Formula	Space group	Case	Method	Remark	Result
Ba6Hf5S16	I4/mmm	-	r2SCAN and r2SCAN+rVV10	-	ω_LO,max 422 cm^-1
Ir₃ScB	Pm-3m	-	r²SCAN	-	superconducting energy gap 0.026 meV; London penetration length 57 nm; coherence length in the superconducting state 2700 nm; electronic specific heat coefficient γ including electron-phonon enhancement 6.7 mJ/(K² mol of formula units); N_↑(E_F) + N_↓(E_F) 0.41 per eV per atom; plasma frequency 4.1 eV
Nb₃ZrO₆	R-3	-	r2SCAN with spin–orbit coupling	The undoped crystal's own electrons and holes change the coefficient by 10 μV/K or more up to 10¹⁸ per cm³ at 900 K, and the second set's often at heavier doping and lower temperature too. Those values hang on the gap, and on giving electrons and holes the same relaxation time. r2SCAN usually makes a gap too narrow. HSE06 gives these bands a gap of 1.93 eV	Seebeck coefficient S_a of the undoped material at 600 K 413 μV/K; Seebeck coefficient S_a of the undoped material at 900 K 273 μV/K; intrinsic c-axis thermopower at 600 K -82 μV/K; intrinsic c-axis thermopower at 900 K -87 μV/K
Ag₂Ba₂SeSF₂	P4mm	-	r²SCAN	-	n_o 2.290; refractive index for light polarized along the c axis 2.039
Cr₄GaNiS₈	F-43m	-	r2SCAN and PBEsol+U	-	centre of the most intense infrared absorption band 329 cm^-1; IR intensity of the most intense mode 1521 km/mol; infrared intensity sum 3163 km/mol; ω_LO,max 397 cm^-1
AsS₂	C2	at T = 300 K	r2SCAN+rVV10	-	κ_ph 1.3 W/mK; lattice thermal conductivity without isotope scattering 1.3 W/mK; κ_lat (grain size 100 nm) 1.1 W/mK; lattice thermal diffusivity α_L 0.84 mm²/s; isochoric volumetric heat capacity 1.59 MJ/(m³ K); C_v-weighted anharmonic phonon linewidth as % of frequency 3.0
Sc₂AsTe	R-3m	-	r²SCAN	-	plasma frequency 3.7 eV; root-mean-square Fermi velocity 0.51 ×10⁶ m/s; ħω_ln 20 meV; coupling-weighted RMS phonon energy 22 meV; λ⟨(ħω)²⟩ 120 meV²; energy below which phonons contribute 50% of the EPC constant λ 22 meV
β-cadmium oxalate	-	-	r²SCAN	-	Cd phonon band center 120 cm^-1; C phonon band center 968 cm^-1; O phonon band center 515 cm^-1